Q: What does PBEsol+DMFT give for VTa8 (I4/mmm) (on the lattice of VMo8)?
A: The highest long-lived on-site d-electron moment in the paramagnetic (PM) phase is 0.336 Bohr magnetons, the instantaneous d-shell moment (maximum over sites) is 1.851 Bohr magnetons and the mass enhancement m*/m is 1.064.

Task: estimate the PBEsol+DMFT result for delta′-NbN (P63/mmc) (+1.5% uniaxial strain along [11-20]).
Answer: highest long-lived on-site d-electron moment in the paramagnetic (PM) phase 0.045 Bohr magnetons, instantaneous d-shell moment (maximum over sites) 1.566 Bohr magnetons and mass enhancement m*/m 1.077